According to scalar-relativistic r2SCAN, an isolated neutral Li–Rh atom pair (lowest electronic state found, unrestricted calculation) has a N$_{α}$ − N$_{β}$ at R = 0.1 Å of 0.00, a N$_{α}$ − N$_{β}$ at R = 0.125 Å of 0.00, a N$_{α}$ − N$_{β}$ at R = 0.15 Å of 0.00, a N$_{α}$ − N$_{β}$ at R = 0.2 Å of 0.00, a N$_{α}$ − N$_{β}$ at R = 0.25 Å of 0.00 and a N$_{α}$ − N$_{β}$ at R = 0.3 Å of 0.00. According to scalar-relativistic Hartree-Fock, an isolated neutral H–Ba atom pair (lowest electronic state found, unrestricted calculation) (remark: unlike r2SCAN's) has a N$_{α}$ − N$_{β}$ at R = 0.1 Å of 3.